We ran r2SCAN+rVV10 on CeAgI6 in P-1 and found that its electronic density of states at the Fermi level N(EF) is 0.24 per eV per atom. When Ca2Rh2In in C2/c is calculated with r2SCAN, the electronic density of states at the Fermi level N(EF) is 0.43 per eV per atom. We ran r2SCAN+rVV10 on Y4SnSb2Se in P2/m and found that its electronic density of states at the Fermi level N(EF) is 0.15 per eV per atom. When Zr3NiRu2 in P4/mmm is calculated with r2SCAN, the electronic density of states at the Fermi level N(EF) is 0.38 per eV per atom. When ZrTaCo2 in Amm2 is calculated with r2SCAN, the electronic density of states at the Fermi level N(EF) is 0.73 per eV per atom. We ran r2SCAN on CrRh6Ga5 in Cmmm and found that its electronic density of states at the Fermi level N(EF) is 0.40 per eV per atom. When La8P4Se3 in C2/m is calculated with r2SCAN+rVV10, the electronic density of states at the Fermi level N(EF) is 0.53 per eV per atom. We ran r2SCAN on Hf5Bi in Cmmm and found that its electronic density of states at the Fermi level N(EF) is 1.12 per eV per atom. We ran r2SCAN on Ca2AgSi in P21/m and found that its electronic density of states at the Fermi level N(EF) is 0.59 per eV per atom. We ran r2SCAN on Hf2Sn in Cmmm and found that its electronic density of states at the Fermi level N(EF) is 0.55 per eV per atom. When Pt12CuSn3 in P4/mmm is calculated with r2SCAN, the electronic density of states at the Fermi level N(EF) is 0.66 per eV per atom. When TaNb2In in P4/mmm is calculated with r2SCAN, the electronic density of states at the Fermi level N(EF) is 0.51 per eV per atom. When LaMgPt2Ga2 in P-3m1 is calculated with r2SCAN, the electronic density of states at the Fermi level N(EF) is 0.58 per eV per atom. When VNi2Rh in Pmmn is calculated with r2SCAN, the electronic density of states at the Fermi level N(EF) is 0.55 per eV per atom. We ran r2SCAN on CaLa2Ag6 in P6/mmm and found that its electronic density of states at the Fermi level N(EF) is 0.76 per eV per atom. When CaMg5Pd2 in Immm is calculated with r2SCAN, the electronic density of states at the Fermi level N(EF) is 0.50 per eV per atom. We ran r2SCAN on Sm-type elemental terbium and found that its electronic density of states at the Fermi level N(EF) is 0.86 per eV per atom. We ran r2SCAN on Ni5Si2 in C2/c and found that its electronic density of states at the Fermi level N(EF) is 0.48 per eV per atom. When Au2Be in I4/mmm is calculated with r2SCAN, the electronic density of states at the Fermi level N(EF) is 0.23 per eV per atom. When ZrPdSn in Pnma is calculated with r2SCAN, the electronic density of states at the Fermi level N(EF) is 0.12 per eV per atom. We ran r2SCAN on BaCa5Zn6 in Cmmm and found that its electronic density of states at the Fermi level N(EF) is 0.69 per eV per atom. We ran r2SCAN on Sr2Ag6Zn in P-3m1 and found that its electronic density of states at the Fermi level N(EF) is 0.32 per eV per atom. We ran r2SCAN+rVV10 on CrV3Se8 in R-3m and found that its electronic density of states at the Fermi level N(EF) is 0.56 per eV per atom. We ran r2SCAN on La2Al3Sn3 in Pmmm and found that its electronic density of states at the Fermi level N(EF) is 0.56 per eV per atom. We ran r2SCAN+rVV10 on NbPo2 in R3m and found that its electronic density of states at the Fermi level N(EF) is 0.22 per eV per atom. When Mg6RhPd in I4/mmm is calculated with r2SCAN, the electronic density of states at the Fermi level N(EF) is 0.34 per eV per atom. We ran r2SCAN on TiTa5Ir2 in P-4m2 and found that its electronic density of states at the Fermi level N(EF) is 0.51 per eV per atom. We ran r2SCAN on SrCu2In3 in P6/mmm and found that its electronic density of states at the Fermi level N(EF) is 0.30 per eV per atom. We ran r2SCAN on Sc2Pt2Zn3 in C2/m and found that its electronic density of states at the Fermi level N(EF) is 0.49 per eV per atom. We ran r2SCAN on YZnGa2 in Cmcm and found that its electronic density of states at the Fermi level N(EF) is 0.35 per eV per atom. When Sr3RhRu2O9 in P-3m1 is calculated with r2SCAN, the electronic density of states at the Fermi level N(EF) is 0.20 per eV per atom. When Y4SbAs2 in Cmcm is calculated with r2SCAN+rVV10, the electronic density of states at the Fermi level N(EF) is 0.55 per eV per atom.